Relaxed structures from a DFT study of Fe on Bi's site in BiSbTe3 (P2/m)

They can include metastable forms and reference structures, such as a clean host or a free molecule. Learned potentials proposed many of the starting structures, and made any amorphous part.

A periodic cell (Bi19FeSb20Te60, atomic moments summing to 4.4 μB), relaxed in r2SCAN+rVV10:
100
Lattice="10.0357 4.3389 -10.3972 -2.5098 13.0166 10.3928 12.5419 4.3389 10.384" pbc="T T T"
Te 11.373 6.252 -6.903
Te 7.617 4.333 -6.718
Te 13.871 6.515 -3.758
Te 9.976 4.336 -3.698
Te 6.318 6.46 -3.725
Te 9.977 8.637 -3.703
Bi 5.011 4.299 -1.991
Sb 8.771 6.489 -1.992
Sb 16.3 6.509 -2
Bi 12.552 8.676 -2.03
Sb 8.765 10.827 -2.006
Te 7.516 4.327 0.005
Te 3.758 6.496 0.002
Te 11.286 6.506 0.009
Te 7.525 8.67 -0.001
Te 15.055 8.686 0.003
Te 11.288 10.851 -0.008
Te 7.521 13.001 -0.032
Te 3.676 2.026 0.09
Te 11.199 15.332 0.081
Fe 10.041 17.351 1.84
Bi 2.503 4.296 2.02
Bi 10.009 4.329 2.035
Sb 6.279 6.506 1.998
Sb 13.811 6.507 1.987
Bi 2.492 8.664 2.038
Bi 10.019 8.686 2.034
Bi 17.554 8.676 2.022
Sb 21.386 10.812 1.962
Sb 6.288 10.858 1.995
Sb 13.809 10.851 1.992
Bi 17.553 13.026 2.039
Bi 10.027 13.052 2.005
Sb 6.331 15.215 1.966
Sb 13.757 15.204 1.968
Te 12.297 17.358 3.428
Te 8.864 15.437 3.487
Te 5.077 4.336 3.692
Te 16.246 6.509 3.747
Te 5.084 8.684 3.689
Te 12.612 8.684 3.685
Te 8.718 10.881 3.747
Te 5.114 13.045 3.678
Te 12.601 13.033 3.678
Te 20.16 12.988 3.674
Te 16.197 15.203 3.738
Te 1.186 6.479 3.753
Te 8.712 6.515 3.756
Te 16.24 10.85 3.751
Te 11.361 6.5 6.644
Te 3.823 10.849 6.638
Te 11.357 10.849 6.627
Te 3.825 15.18 6.639
Te 11.355 15.195 6.63
Te 18.876 15.162 6.619
Te 7.491 4.347 6.734
Te 3.812 6.54 6.672
Te -0.069 8.675 6.714
Te 7.456 8.678 6.701
Te 14.983 8.664 6.706
Te 7.47 13.037 6.683
Te 14.983 13.009 6.693
Te 14.954 17.358 6.679
Bi 17.56 17.341 8.339
Bi 10.085 4.339 8.402
Sb 6.269 6.521 8.421
Sb 13.785 6.504 8.383
Bi 2.506 8.711 8.396
Bi 10.044 8.688 8.36
Sb -1.268 10.842 8.392
Sb 13.78 10.848 8.396
Sb 6.266 10.862 8.388
Bi 2.517 13.016 8.352
Bi 10.049 13.025 8.352
Bi 17.565 13.005 8.364
Sb 6.267 15.186 8.388
Sb 13.781 15.185 8.384
Bi 10.051 17.363 8.358
Te 8.784 6.517 10.393
Te 5.019 8.7 10.396
Te 12.543 8.676 10.375
Te 8.776 10.849 10.385
Te 5.011 13.021 10.381
Te 12.542 13.011 10.387
Te 8.778 15.188 10.389
Te 16.302 15.179 10.385
Te 12.546 17.354 10.393
Te 16.312 19.522 10.379
Te -2.353 13.015 10.472
Sb 11.3 10.836 12.389
Bi 7.497 13.018 12.418
Sb 3.719 15.172 12.37
Sb 11.297 15.183 12.381
Bi 15.055 17.354 12.419
Te 10.093 13.012 14.077
Te 6.163 15.173 14.136
Te 13.731 15.186 14.138
Te 10.097 17.354 14.073
Te 8.847 15.186 17.035
Te 12.471 17.35 17.069

A periodic cell (Bi9FeSb10Te30, net moment 5 μB), relaxed in HSE06 with forces of up to 0.11 eV/Å left:
50
Lattice="-7.5259 8.6777 0.0044 5.0161 4.3389 10.3884 2.5098 8.6777 -10.3928" pbc="T T T"
Sb 1.328 10.828 -8.424
Bi -2.491 13.072 -8.367
Te -3.664 15.448 -6.917
Te 0.116 8.669 -6.748
Te 0.116 13.001 -6.734
Te -1.205 6.507 -3.717
Te 2.426 8.678 -3.656
Te -1.208 10.842 -3.719
Te -1.215 15.127 -3.663
Te -5.111 13.031 -3.648
Te 2.462 13.003 -3.644
Sb 1.246 6.502 -1.975
Bi -2.495 8.673 -2.022
Sb -6.3 10.849 -2.004
Sb 1.255 10.817 -1.982
Bi -2.513 12.98 -1.99
Bi 5.042 12.984 -1.973
Bi -2.5 17.32 -1.986
Sb 1.258 15.145 -1.944
Te -0.008 4.342 -0.021
Te 3.762 6.5 0.009
Te 0 8.678 0
Te 3.756 10.848 0.006
Te 0.003 13.002 0.009
Te 3.759 15.183 0.007
Te 0.013 17.337 0.007
Te -3.858 6.647 0.095
Te -7.4 8.678 0.079
Te -3.845 10.71 0.104
Fe -4.999 8.682 1.808
Bi 2.494 4.313 2.015
Sb -1.292 6.516 1.981
Sb -1.285 10.851 1.991
Sb 6.33 10.894 1.969
Bi 2.488 13.035 2.035
Sb -1.231 15.218 2.007
Bi 2.481 8.682 2.05
Te -2.721 8.671 3.419
Te 1.353 1.929 3.49
Te 1.163 6.495 3.718
Te 5.132 8.688 3.656
Te 1.172 10.839 3.733
Te -2.439 12.993 3.662
Te 1.203 15.218 3.733
Te 3.786 6.53 6.689
Te -0.117 8.672 6.742
Te -3.696 10.831 6.694
Te -0.099 13.029 6.716
Bi 2.507 8.68 8.373
Sb -1.265 10.831 8.38

A periodic cell (Bi9FeSb10Te30, net moment 5 μB), relaxed in HSE06:
50
Lattice="-7.5259 8.6777 0.0044 5.0161 4.3389 10.3884 2.5098 8.6777 -10.3928" pbc="T T T"
Sb 1.34 10.84 -8.416
Bi -2.507 13.078 -8.354
Te -3.714 15.385 -6.87
Te 0.12 8.681 -6.73
Te 0.102 13.027 -6.715
Te -1.207 6.509 -3.727
Te 2.425 8.671 -3.677
Te -1.207 10.852 -3.732
Te -5.11 13.012 -3.653
Te 2.46 12.997 -3.658
Te -1.218 15.145 -3.684
Sb 1.244 6.487 -1.995
Bi -2.494 8.678 -2.029
Sb -6.301 10.85 -1.989
Sb 1.266 10.82 -1.992
Bi -2.508 12.979 -1.995
Bi 5.057 12.99 -1.99
Sb 1.262 15.134 -1.955
Bi -2.494 17.32 -2.009
Te 0.004 4.328 -0.037
Te 0.005 8.669 -0.012
Te 3.734 10.844 -0.018
Te 0.013 13.02 -0.013
Te -3.758 15.189 -0.007
Te 3.745 15.171 -0.025
Te 0.007 17.343 -0.002
Te -3.843 6.62 0.077
Te -7.45 8.674 0.062
Te -3.821 10.742 0.081
Fe -4.997 8.683 1.857
Bi 2.467 4.305 2.027
Sb -1.301 6.557 2.016
Sb -1.298 10.818 2.007
Sb 6.349 10.902 1.981
Bi 2.488 13.031 2.032
Sb -1.237 15.213 2.007
Bi 2.483 8.681 2.061
Te 1.311 1.975 3.537
Te -2.626 8.675 3.498
Te 1.171 6.494 3.743
Te 5.123 8.675 3.669
Te 1.184 10.833 3.743
Te -2.446 12.975 3.667
Te 1.199 15.202 3.736
Te 3.793 6.53 6.678
Te -0.091 8.692 6.735
Te -3.699 10.839 6.664
Te -0.093 13.033 6.715
Bi 2.495 8.683 8.377
Sb -1.263 10.832 8.367

A periodic cell (Bi9FeSb10Te30, charge -1, net moment 4 μB), relaxed in HSE06:
50
Lattice="-7.5259 8.6777 0.0044 5.0161 4.3389 10.3884 2.5098 8.6777 -10.3928" pbc="T T T"
Sb 1.345 10.841 -8.416
Bi -2.49 13.09 -8.374
Te -3.702 15.392 -6.878
Te 0.125 8.676 -6.748
Te 0.11 13.01 -6.729
Te -1.209 6.503 -3.716
Te 2.418 8.683 -3.664
Te -1.22 10.839 -3.721
Te -5.117 13.031 -3.651
Te 2.439 12.996 -3.651
Te -1.222 15.132 -3.674
Sb 1.244 6.5 -1.981
Bi -2.51 8.67 -2.017
Sb 1.262 10.83 -1.983
Sb -6.31 10.856 -1.979
Bi -2.525 12.967 -1.981
Bi 5.068 12.989 -1.964
Sb 1.264 15.131 -1.951
Bi -2.494 17.315 -1.997
Te 0.007 4.325 -0.042
Te -7.453 8.678 0.031
Te -0.002 8.673 0
Te 3.741 10.843 -0.007
Te 0.008 13.016 -0.006
Te -3.763 15.183 0.003
Te 3.746 15.179 -0.016
Te 0.004 17.335 0.005
Te -3.845 6.617 0.063
Te -3.825 10.735 0.077
Fe -4.977 8.691 1.894
Bi 2.477 4.296 2.016
Sb -1.29 6.549 1.998
Bi 2.486 8.683 2.039
Sb -1.289 10.829 2.001
Sb 6.353 10.898 1.97
Bi 2.496 13.033 2.017
Sb -1.23 15.214 1.996
Te 1.304 1.991 3.537
Te -2.613 8.67 3.472
Te 5.133 8.684 3.65
Te 1.17 6.498 3.72
Te 1.19 10.843 3.728
Te -2.445 12.979 3.663
Te 1.202 15.213 3.721
Te 3.788 6.527 6.691
Te -0.106 8.675 6.733
Te -3.702 10.83 6.68
Te -0.097 13.017 6.718
Bi 2.479 8.689 8.387
Sb -1.257 10.835 8.385

A periodic cell (Bi9FeSb10Te30, charge -2, net moment 3 μB), relaxed in HSE06:
50
Lattice="-7.5259 8.6777 0.0044 5.0161 4.3389 10.3884 2.5098 8.6777 -10.3928" pbc="T T T"
Sb 1.34 10.838 -8.43
Bi -2.491 13.086 -8.377
Te -3.689 15.389 -6.875
Te 0.116 8.66 -6.757
Te 0.113 13 -6.75
Te -1.21 6.498 -3.717
Te -1.2 10.843 -3.713
Te -1.207 15.135 -3.664
Te 2.439 8.7 -3.649
Te 2.454 13.01 -3.637
Te -5.106 13.05 -3.638
Sb 1.252 6.489 -1.98
Bi -2.505 8.672 -2.022
Sb 1.281 10.826 -1.975
Bi -2.514 12.971 -1.978
Bi 5.057 12.993 -1.96
Bi -2.485 17.325 -1.995
Sb -6.309 10.85 -1.948
Sb 1.266 15.143 -1.928
Te -0.003 4.328 -0.037
Te 3.751 6.501 -0.007
Te -7.437 8.693 0.026
Te -0.003 8.675 0.005
Te 3.75 10.838 0.003
Te 0.008 13.013 -0.001
Te 3.757 15.182 -0.002
Te 0.012 17.337 0.011
Te -3.84 6.615 0.057
Te -3.838 10.736 0.061
Fe -4.984 8.683 1.905
Bi 2.48 4.293 2.01
Sb -1.294 6.538 1.973
Bi 2.476 8.676 2.033
Sb -1.302 10.82 1.985
Sb 6.349 10.9 1.976
Bi 2.492 13.028 2.013
Sb -1.242 15.21 1.984
Te 1.303 1.994 3.523
Te -2.628 8.657 3.46
Te 5.129 8.68 3.628
Te -2.456 12.972 3.647
Te 1.16 6.49 3.702
Te 1.174 10.836 3.711
Te 1.2 15.214 3.704
Te 3.78 6.521 6.7
Te -3.703 10.832 6.688
Te -0.102 13.027 6.736
Te -0.12 8.686 6.758
Bi 2.479 8.694 8.382
Sb -1.262 10.848 8.404

A periodic cell (Bi9FeSb10Te30, charge +3, net moment 2 μB), relaxed in HSE06:
50
Lattice="-7.5259 8.6777 0.0044 5.0161 4.3389 10.3884 2.5098 8.6777 -10.3928" pbc="T T T"
Sb 1.306 10.846 -8.387
Bi -2.527 13.047 -8.335
Te -3.728 15.385 -6.855
Te 0.103 8.693 -6.686
Te 0.102 13.028 -6.687
Te -1.183 6.526 -3.757
Te -1.168 10.866 -3.755
Te 2.436 8.662 -3.709
Te -5.114 13.007 -3.702
Te 2.475 12.985 -3.697
Te -1.192 15.162 -3.69
Bi -2.454 8.693 -2.059
Bi 5.033 12.978 -2.062
Sb 1.26 6.472 -2.017
Sb 1.287 10.781 -2.008
Sb -6.304 10.872 -2.041
Bi -2.493 13.01 -2.031
Bi -2.501 17.339 -2.019
Sb 1.254 15.181 -1.91
Te -0.004 4.334 -0.038
Te 0.018 8.673 -0.001
Te 3.749 10.852 -0.019
Te 0.008 13.019 -0.005
Te -3.752 15.18 0.005
Te 3.762 15.181 -0.017
Te 0.028 17.34 -0.012
Te -3.852 6.627 0.119
Te -7.405 8.671 0.136
Te -3.847 10.724 0.114
Fe -5.02 8.643 1.768
Bi 2.472 4.306 2.009
Sb -1.287 6.535 2.049
Sb -1.3 10.837 1.972
Sb 6.317 10.941 2.043
Bi 2.483 8.68 2.101
Bi 2.454 13.024 2.057
Sb -1.27 15.217 2.057
Te -2.686 8.671 3.45
Te 1.335 1.897 3.519
Te 5.112 8.672 3.728
Te -2.441 12.973 3.669
Te 1.158 6.48 3.792
Te 1.155 10.823 3.763
Te 1.167 15.174 3.774
Te 3.79 6.549 6.606
Te -3.648 10.84 6.643
Te -0.107 8.716 6.733
Te -0.085 13.04 6.704
Bi 2.507 8.672 8.338
Sb -1.237 10.853 8.396

A periodic cell (Bi9FeSb10Te30, net moment 3 μB), relaxed in HSE06:
50
Lattice="-7.5259 8.6777 0.0044 5.0161 4.3389 10.3884 2.5098 8.6777 -10.3928" pbc="T T T"
Sb 1.339 10.85 -8.421
Bi -2.5 13.095 -8.355
Te -3.716 15.381 -6.855
Te 0.124 8.678 -6.742
Te 0.112 13.017 -6.716
Te -1.206 6.515 -3.735
Te 2.424 8.683 -3.669
Te -1.222 10.843 -3.731
Te -5.113 13.034 -3.656
Te 2.435 12.994 -3.672
Te -1.234 15.142 -3.693
Sb 1.248 6.505 -1.991
Bi -2.503 8.671 -2.033
Sb 1.253 10.831 -1.99
Sb -6.302 10.866 -1.977
Bi -2.512 12.979 -2.005
Bi 5.063 12.987 -1.981
Sb 1.263 15.121 -1.965
Bi -2.492 17.321 -1.998
Te 0.008 4.314 -0.053
Te 3.763 6.513 -0.007
Te -7.481 8.67 0.014
Te -0.001 8.678 -0.004
Te 3.744 10.845 -0.018
Te 0.007 13.019 -0.01
Te 3.73 15.17 -0.04
Te 0.006 17.331 0.013
Te -3.853 6.643 0.114
Te -3.837 10.729 0.084
Fe -4.972 8.676 1.869
Bi 2.475 4.286 2.018
Sb -1.284 6.567 2.033
Sb -1.276 10.829 2.049
Sb 6.351 10.898 1.969
Bi 2.495 13.04 2.025
Sb -1.23 15.219 2.011
Bi 2.484 8.672 2.054
Te 1.301 1.966 3.527
Te -2.594 8.67 3.519
Te 1.184 6.485 3.746
Te 5.126 8.686 3.661
Te -2.458 12.976 3.687
Te 1.201 15.199 3.739
Te 1.19 10.836 3.752
Te 3.789 6.535 6.667
Te -0.095 8.676 6.721
Te -3.693 10.83 6.668
Te -0.09 13.012 6.71
Bi 2.501 8.678 8.344
Sb -1.26 10.838 8.366

A periodic cell (Bi9FeSb10Te30, net moment 5 μB), relaxed in DD-RSH-CAM:
50
Lattice="-7.5259 8.6777 0.0044 5.0161 4.3389 10.3884 2.5098 8.6777 -10.3928" pbc="T T T"
Sb 1.324 10.828 -8.421
Bi -2.49 13.066 -8.352
Te -3.668 15.436 -6.879
Te 0.116 8.667 -6.723
Te 0.12 12.995 -6.706
Te -1.213 10.843 -3.751
Te -1.208 6.508 -3.749
Te 2.422 8.682 -3.679
Te -5.113 13.041 -3.676
Te 2.454 13.003 -3.674
Te -1.216 15.131 -3.693
Sb 1.245 6.505 -1.981
Bi -2.499 8.672 -2.037
Sb 1.25 10.819 -1.987
Sb -6.3 10.854 -2.014
Bi -2.512 12.987 -2.008
Bi 5.027 12.983 -1.993
Bi -2.502 17.324 -1.997
Sb 1.259 15.15 -1.949
Te -0.007 4.341 -0.023
Te -0.002 8.678 0.001
Te 3.755 10.848 0.007
Te 0.002 13.002 0.009
Te -3.763 15.176 0.015
Te 3.76 15.187 0.009
Te 0.014 17.337 0.007
Te -3.859 6.645 0.098
Te -7.406 8.677 0.074
Te -3.844 10.713 0.104
Fe -5.001 8.681 1.818
Bi 2.496 4.317 2.028
Sb -1.287 6.516 1.991
Sb -1.278 10.848 2
Sb 6.326 10.888 1.975
Bi 2.491 13.035 2.048
Sb -1.23 15.212 2.011
Bi 2.484 8.682 2.063
Te 1.353 1.935 3.526
Te -2.693 8.67 3.46
Te 5.134 8.685 3.681
Te -2.435 12.993 3.688
Te 1.17 6.496 3.753
Te 1.181 10.839 3.766
Te 1.207 15.216 3.765
Te 3.781 6.529 6.652
Te -0.119 8.67 6.716
Te -3.702 10.831 6.663
Te -0.101 13.032 6.687
Bi 2.508 8.672 8.351
Sb -1.266 10.834 8.373

A periodic cell (Bi9FeSb10Te30, charge -1, net moment 4 μB), relaxed in DD-RSH-CAM:
50
Lattice="-7.5259 8.6777 0.0044 5.0161 4.3389 10.3884 2.5098 8.6777 -10.3928" pbc="T T T"
Sb 1.341 10.843 -8.41
Bi -2.493 13.084 -8.358
Te -3.726 15.36 -6.817
Te 0.128 8.674 -6.722
Te 0.114 13.008 -6.702
Te -1.219 10.84 -3.754
Te -1.21 6.504 -3.749
Te 2.416 8.685 -3.692
Te -5.122 13.037 -3.681
Te 2.426 12.996 -3.686
Te -1.216 15.143 -3.712
Sb 1.243 6.502 -1.986
Bi -2.513 8.67 -2.031
Sb 1.258 10.832 -1.987
Sb -6.308 10.857 -1.99
Bi -2.524 12.973 -2
Bi 5.054 12.988 -1.985
Sb 1.265 15.137 -1.959
Bi -2.497 17.319 -2.01
Te 0.007 4.328 -0.04
Te -7.463 8.676 0.027
Te -0.004 8.673 0
Te 3.742 10.842 -0.007
Te 0.007 13.016 -0.004
Te -3.762 15.182 0.003
Te 3.751 15.178 -0.016
Te 0.004 17.336 0.004
Te -3.834 6.603 0.051
Te -3.817 10.749 0.067
Fe -4.979 8.689 1.921
Bi 2.478 4.299 2.032
Sb -1.283 6.546 2.004
Sb -1.281 10.828 2.004
Sb 6.347 10.888 1.975
Bi 2.502 13.033 2.03
Sb -1.232 15.209 1.999
Bi 2.489 8.682 2.051
Te -2.569 8.669 3.524
Te 1.286 2.022 3.595
Te 5.133 8.681 3.675
Te -2.438 12.979 3.688
Te 1.175 6.498 3.753
Te 1.196 10.845 3.758
Te 1.203 15.209 3.754
Te 3.791 6.52 6.649
Te -3.708 10.829 6.643
Te -0.112 8.674 6.701
Te -0.101 13.02 6.689
Bi 2.479 8.684 8.369
Sb -1.259 10.836 8.38

A periodic cell (Bi9FeSb10Te30, charge -2, net moment 3 μB), relaxed in DD-RSH-CAM:
50
Lattice="-7.5259 8.6777 0.0044 5.0161 4.3389 10.3884 2.5098 8.6777 -10.3928" pbc="T T T"
Sb 1.338 10.842 -8.422
Bi -2.494 13.08 -8.357
Te -3.708 15.354 -6.823
Te 0.119 8.661 -6.735
Te 0.113 12.996 -6.727
Te -1.212 6.498 -3.749
Te 2.434 8.701 -3.673
Te -1.2 10.844 -3.746
Te 2.443 13.011 -3.667
Te -5.113 13.054 -3.665
Te -1.205 15.144 -3.697
Sb 1.249 6.493 -1.986
Bi -2.511 8.673 -2.035
Sb 1.276 10.829 -1.981
Sb -6.306 10.852 -1.96
Bi -2.516 12.975 -1.999
Bi 5.044 12.992 -1.982
Bi -2.489 17.328 -2.009
Sb 1.268 15.149 -1.939
Te -0.003 4.332 -0.036
Te 3.753 6.499 -0.004
Te -3.832 6.599 0.048
Te -7.447 8.689 0.023
Te -0.003 8.675 0.003
Te 3.752 10.837 0.005
Te 0.007 13.012 -0.001
Te 3.76 15.184 -0.001
Te 0.014 17.339 0.01
Te -3.829 10.752 0.053
Fe -4.984 8.685 1.932
Bi 2.479 4.296 2.029
Sb -1.285 6.536 1.981
Bi 2.479 8.677 2.048
Sb -1.294 10.819 1.989
Sb 6.345 10.889 1.981
Bi 2.498 13.028 2.029
Sb -1.24 15.206 1.989
Te -2.583 8.656 3.508
Te 1.286 2.029 3.581
Te 1.171 6.491 3.732
Te 5.126 8.675 3.652
Te 1.182 10.839 3.74
Te -2.45 12.974 3.668
Te 1.205 15.21 3.734
Te 3.784 6.516 6.66
Te -0.126 8.684 6.727
Te -3.71 10.832 6.651
Te -0.106 13.03 6.707
Bi 2.475 8.689 8.363
Sb -1.262 10.848 8.398

A periodic cell (Bi9FeSb10Te30, charge +3, net moment 2 μB), relaxed in DD-RSH-CAM with forces of up to 0.13 eV/Å left:
50
Lattice="-7.5259 8.6777 0.0044 5.0161 4.3389 10.3884 2.5098 8.6777 -10.3928" pbc="T T T"
Te -4.968 17.34 -10.291
Sb 1.305 10.853 -8.355
Bi -2.526 13.046 -8.332
Te 3.795 10.681 -6.782
Te -3.744 15.329 -6.785
Te 0.111 8.676 -6.657
Te 0.07 13.022 -6.648
Te -1.195 6.515 -3.794
Te -1.189 10.861 -3.775
Te 2.424 8.682 -3.736
Te -5.113 13.005 -3.719
Te 2.444 13.006 -3.721
Te -1.205 15.169 -3.738
Bi -2.463 8.674 -2.055
Bi 5.054 12.991 -2.062
Bi -2.499 17.342 -2.054
Sb 1.256 6.47 -2.035
Sb -6.286 10.848 -2.041
Sb 1.278 10.815 -2.018
Bi -2.509 12.988 -2.027
Sb 1.258 15.169 -1.962
Te 0.005 4.332 -0.036
Te 0.032 8.681 -0.003
Te 3.746 10.846 -0.017
Te 0.013 13.026 -0.013
Te -3.754 15.19 -0.006
Te 3.753 15.173 -0.028
Te 0.006 17.333 -0.017
Te -3.835 6.59 0.082
Te -3.807 10.756 0.071
Fe -5.02 8.667 1.84
Bi 2.466 4.308 2.036
Sb -1.291 10.818 2.003
Sb -1.258 15.214 2.044
Sb -1.302 6.548 2.072
Bi 2.479 8.678 2.101
Sb 6.322 10.922 2.053
Bi 2.47 13.016 2.062
Te -2.598 8.697 3.563
Te 5.118 8.669 3.732
Te -2.433 12.976 3.692
Te 1.164 6.473 3.806
Te 1.168 10.826 3.798
Te 1.184 15.172 3.792
Te 3.816 6.54 6.589
Te -3.674 10.852 6.595
Te -0.099 8.688 6.688
Te -0.062 13.044 6.666
Bi 2.51 8.679 8.34
Sb -1.233 10.837 8.342

A periodic cell (Bi9FeSb10Te30, net moment 3 μB), relaxed in DD-RSH-CAM:
50
Lattice="-7.5259 8.6777 0.0044 5.0161 4.3389 10.3884 2.5098 8.6777 -10.3928" pbc="T T T"
Sb 1.332 10.853 -8.403
Bi -2.51 13.084 -8.339
Te -3.734 15.349 -6.815
Te 0.123 8.676 -6.717
Te 0.105 13.012 -6.691
Te -1.206 6.515 -3.767
Te -1.224 10.844 -3.765
Te 2.419 8.682 -3.699
Te -5.119 13.028 -3.681
Te 2.431 12.993 -3.697
Te -1.232 15.147 -3.727
Sb 1.246 6.5 -2
Bi -2.506 8.671 -2.044
Sb 1.253 10.828 -2.001
Sb -6.298 10.862 -1.983
Bi -2.514 12.977 -2.013
Bi 5.056 12.992 -2.001
Sb 1.26 15.126 -1.978
Bi -2.496 17.323 -2.017
Te 0.012 4.322 -0.042
Te -7.479 8.669 0.023
Te -0.003 8.671 -0.002
Te 3.737 10.842 -0.02
Te 0.009 13.019 -0.014
Te -3.763 15.184 -0.001
Te 3.739 15.176 -0.037
Te 0.006 17.337 0.005
Te -3.843 6.62 0.091
Te -3.82 10.746 0.076
Fe -4.98 8.676 1.896
Bi 2.473 4.294 2.037
Sb -1.278 6.566 2.039
Sb -1.27 10.83 2.041
Sb 6.347 10.889 1.982
Bi 2.5 13.038 2.036
Sb -1.236 15.209 2.007
Bi 2.49 8.678 2.065
Te 1.291 2.004 3.585
Te -2.569 8.676 3.552
Te 5.127 8.676 3.684
Te -2.448 12.978 3.703
Te 1.189 6.487 3.778
Te 1.204 10.841 3.777
Te 1.202 15.197 3.764
Te 3.79 6.532 6.641
Te -3.699 10.834 6.631
Te -0.092 8.682 6.697
Te -0.094 13.024 6.685
Bi 2.495 8.682 8.343
Sb -1.261 10.84 8.361
